DFT results

compound  space group  system  theory  remark  result  observed
CuRhF$_{6}$  R$\bar{3}$  evaluated at temperature T = 600 K  r2SCAN meta-GGA  -  50% quantile of the κ$_{L}$-weighted phonon frequency distribution for a 100 nm grain size 83 cm-1; 90% quantile of the κ$_{L}$-weighted phonon frequency distribution for a 100 nm grain size 191 cm-1  -
FeNi$_{5}$Zn$_{2}$  I4/mmm  -  r²SCAN+SOC  -  m$_{orb}$(Fe) for M ∥ c 0.056 μB; orbital moment per Fe atom (M ∥ a) 0.050 μB  -
IrMoSe$_{4}$  P1  -  r²SCAN+rVV10  -  Ir 5d orbital occupancy per atom 7.6; band center ε_5d − E$_{VBM}$ of occupied Ir states -3.54 eV; Mo 4d orbital occupancy per atom 5.1; band center ε_4d − E$_{VBM}$ of occupied Mo states -2.94 eV; Se 4p orbital occupancy per atom 4.2; band center ε_4p − E$_{VBM}$ of occupied Se states -3.50 eV  -
amorphous ZrO2  -  Co on Zr's site, mean over sites  HSE06 hybrid DFT  this method failed its lab check; a learned potential made the glass  effective electron–electron correlation energy U (charge state -2) 2.84 eV  -
Cd(CH$_{4}$N$_{2}$S)$_{2}$(SCN)$_{2}$·2H$_{2}$O  P$\bar{1}$  Gd replacing Cd, chemical potentials set by the host's decomposition products  r²SCAN+rVV10 with HSE06 band edges  -  E$_{f}$(q = +1, E$_{F}$ = E$_{VBM}$) -0.54 eV; E$_{f}$(q = 0, E$_{F}$ = E$_{VBM}$) 2.52 eV; E$_{f}$(q = -1, E$_{F}$ = E$_{VBM}$) 4.69 eV  -
BaHo$_{2}$ZnO$_{5}$  Pnma  -  r2SCAN meta-GGA  -  electron-polaron mass m$_{pol}$ 1.6 m_0  -
BaAuN  C2/m  -  r²SCAN+rVV10  -  Au-site V$_{zz}$ 18.6 ×10²¹ V/m²; η$_{Q}$(Au) 0.22  -
P4/mbm YB4(100) on Pnma BiCuS2(100)  -  -  r²SCAN+rVV10 with HSE06 band edges  this method failed a lab check: a barrier's change between two metals on one substrate  Schottky barrier height for electrons -0.05 eV  -
CrTi$_{2}$S$_{6}$  C2/m  -  r²SCAN+SOC  -  magneto-crystalline anisotropy energy density K$_{MCA}$ 0.058 MJ/m³; magnetocrystalline anisotropy (MCA) 0.062 meV per magnetic atom  -
silver antimony diselenide  I4$_{1}$/amd  -  r2SCAN meta-GGA  -  Ag-site V$_{zz}$ 3.57 ×10²¹ V/m²; Sb-site V$_{zz}$ 5.03 ×10²¹ V/m²; η$_{Q}$(Sb) 0.00; Sb quadrupolar coupling constant C$_{Q}$ (absolute value) 66.0 MHz; frequency of the uppermost Sb NQR line 19.8 MHz  -
double perovskite Ca2CoReO6  -  -  r2SCAN meta-GGA  -  T$_{Curie}$ 166 K; mean-field ordering temperature 243 K; θ$_{CW}$ -182 K; bandwidth of the spin-wave dispersion 209 meV; spin-wave stiffness 222 meV Å²; exchange stiffness 1.5 pJ/m  Curie temperature 130 K (double perovskite)
LaPdAs  P6$_{3}$/mmc  p-type carriers  HSE06+SOC  -  thermoelectric power (TEP) at 600 K with doping of 1e+19 per cubic centimetre 0 μV/K; thermoelectric power (TEP) at 600 K with doping of 1e+21 per cubic centimetre 26 μV/K  -